crystal; space group; functional; result
KLaSn₂O₆; P4/mmm; BLYP; electron effective mass 0.20 m₀
Mg₃Cd₂ZnO₆; P3m1; HSE06; enthalpy of formation -1.93 eV atom⁻¹